## HfN3NbTi(010) surface (Imm2, No. 44), 8.7 Å slab
PBE results
remark: doubtful: it includes the strain energy of another functional's geometry
surface energy: 1.3 J/m²

## GeNiPtSi(110) surface (P4mm, No. 99), 7.0 Å slab
PBEsol results
surface energy: 0.9 J/m²

## AlAsPTl(11-20) surface (P3m1, No. 156), 6.2 Å slab
PBE+D3 results
remark: doubtful: it includes the strain energy of another functional's geometry
surface energy: 0.6 J/m²

## Al2Si2Sr(11-20) surface (P-3m1, No. 164), 8.4 Å slab
PET-OMat-S (machine-learned potential) results
surface energy: 0.7 J/m²